{"formula": "a-SiZrOxNy (Si:Zr = 88:12, O:N = 54:46)", "xc": "r²SCAN+rVV10", "remark": "a learned potential made the glass", "average N Born effective charge Z* [e]": -2.33, "average O Born effective charge Z* [e]": -1.98, "average Si Born effective charge Z* [e]": 3.34, "average Zr Born effective charge Z* [e]": 4.54}